Computed values

According to transition-state theory on r2SCAN+rVV10, aniline adsorbed on 4H-SiC(0001) with 1 ML of OH (one atop each surface Si) (at a gas pressure of 10 Pa, in a 0.98 nm² simulation cell) (remark: not checked against measurements; on the hexagonally stacked one of this polytype's two terraces) has a log10 of the equilibrium site occupancy (fraction of sites) by the intact molecule at 250 °C, neglecting reactions of -7.5.
At the r2SCAN level, D022 vanadium trialuminide (Strukturbericht D0_22) (remark: not checked against measurements) shows a SF, summed over both spins of 3.39 Å⁻², a ⟨vF⟩ of 2.69 ×10⁵ m/s and a density of states at the Fermi level of 0.196 states/(eV atom).
According to r2SCAN, an In atom (bonded to 5 O; 3.15 Å from the defect) at interstitial H (charge -1; as H on metal; nearest metals Zn at 1.7 Å, In at 1.7 Å, Zn at 2.5 Å, In at 3.1 Å and In at 3.3 Å) in In-Ga-Zn oxide (amorphous, 5:1:3 metal atomic ratio) (remark: not checked against measurements; a learned potential made the glass; usually not the lowest form at this charge; without the cell's charged background, about 0.2 eV higher per unit of positive charge; with the core hole its sign may differ) has an initial-state In 1s core-level shift (CLS) from the mean In binding energy in the defect-free film of -0.24 eV and an initial-state contribution to the In 1s binding energy shift, referenced to the same atom with no defect present of 0.03 eV.
At the r2SCAN+rVV10 level, wurtzite AlN co-doped with Mg (16.7% of cation sites) and Ge (16.7% of cation sites) (0 GPa, Al32Mg8Ge8N48 quasirandom supercell, single configuration) shows a c-axis longitudinal acoustic velocity with piezoelectric stiffening of 9.94 km s⁻¹.
At the r2SCAN level, a Zn atom (bonded to 4 O; 2.46 Å from the defect) at interstitial H (charge -1; as a hydroxyl; nearest metals Ga at 2.4 Å, In at 2.4 Å, Zn at 2.5 Å, Zn at 2.7 Å and In at 3.1 Å) in In-Ga-Zn oxide (amorphous, 2:2:1 metal atomic ratio) (remark: such values missed their lab check; a learned potential made the glass; metals trap two of the electrons, and in HSE06 such forms are almost never as stable as charge +1; includes a lasting rearrangement of the glass) shows a QCC C_Q for Zn-67 of -14.9 MHz and an asymmetry parameter of the nuclear quadrupole interaction of 0.85.
According to scalar-relativistic CCSD(T), an isolated Sc⁰–Cr⁰ atom pair (lowest electronic state found, classical scattering, repulsive part of the potential, vs. center-of-mass energy) (remark: not checked against measurements; less sure, as one determinant describes the pair poorly) has a momentum-transport cross section for collisions at 100 eV of 3.00 Å², a momentum-transport cross section for collisions at 300 eV of 1.81 Å², a momentum-transport cross section for collisions at 1000 eV of 0.975 Å² and a momentum-transport cross section for collisions at 3000 eV of 0.467 Å².
At the ωB97M-V/SMD//B3LYP-D4 level, the aqueous cleavage of the W-O bond of WO2(OH)-OWO2OH (a cluster model of WO3) by OH⁻ (4 further explicit waters, etchant at 1 mol/L, hydrolysis) (remark: this method missed its lab check; the change with temperature is unreliable; the metal has fewer neighbors than in many solids, so may react far more easily than its film; the metal may hold too few waters; ωB97M-V's barriers on metals are below measured ones; forms with a further bridge, which can be much lower, were left out) shows a Gibbs free energy barrier at 80 °C (largest rise from the reactants or any preceding minimum) of 56.0 kJ/mol and a common logarithm of the transition-state theory (TST) rate per bond per second in 1 molar etchant at 80 °C of 4.6.
According to r2SCAN with semicore states, an O atom (bonded to 4 In at 2.10 to 2.31 Å) in amorphous In-Ga-Zn oxide (In:Ga:Zn = 4:1:1) (defect-free, quenched sample 1) (remark: such values missed their lab check; a learned potential made the glass) has an oxygen-17 quadrupolar coupling C_Q of -2.13 MHz.
According to rev-vdW-DF2 on r2SCAN+rVV10 geometries, single Fe atom on freestanding 1H-WS2 monolayer with two adjacent S vacancies in the top S layer (remark: the same calculation in r2SCAN+rVV10 missed its lab check) has a depth of the deepest binding site below the free-atom energy (positive if bound) of 3.94 eV, a transition-state energy for penetration relative to the free atom of -0.64 eV, a most favourable site energy, adatom on the perfect sheet taken as zero of -1.99 eV and an energy relative to an adatom on the pristine sheet at the transition state for passing through of 1.31 eV.
According to transition-state theory on r2SCAN+rVV10, the reaction O-SiMe2(NMe2)* + O3 → O-SiMe2(NMeCH2-OOOH)* (oxidant's insertion; following O-H* + SiMe2(NMe2)2 → O-SiMe2(NMe2)* + HNMe2; the grafted Si is bonded to one O of the surface) on α-cristobalite SiO2(101) terminated by 4.9 non-geminal single silanol groups per nm² (1.63 nm² surface cell) (remark: not checked against measurements; a lower path may exist; one determinant describes ozone poorly; the surface has already gained unpaired spins) has a log10 of the rate coefficient in s⁻¹ for crossing the barrier out of the adsorbed state at 100 °C of 11.5, a log10 of the rate coefficient in s⁻¹ for crossing the barrier out of the adsorbed state at 200 °C of 11.6, a log10 of the rate coefficient in s⁻¹ for crossing the barrier out of the adsorbed state at 300 °C of 11.7 and a log10 of the rate coefficient in s⁻¹ for crossing the barrier out of the adsorbed state at 400 °C of 11.8.
According to CCSD(T)//ωB97X-D3(BJ), I atom loss from gaseous AlI3 to form AlI2 (remark: not checked against measurements) has a bond dissociation energy (BDE) at 0 K of 3.31 eV.
According to r2SCAN+rVV10, an O atom (bonded to C, and to 2 W of the surface) of intact adsorbed HCOOH on adsorbate-free W (110) facet (adsorbate coverage of 0.88 per nm²) has an O–C bond length of 1.44 Å, a shortest O–W bond length to the surface of 2.11 Å, a longest adsorbate–surface O–W bond of 2.17 Å and a z coordinate relative to the highest non-hydrogen atom of the slab without adsorbate of 1.6 Å.